When BaY2O4 in Fd-3m (+2.25% biaxial strain in the (110) plane) is calculated with OFR2, the theoretical smallest direct gap is 3.664 eV.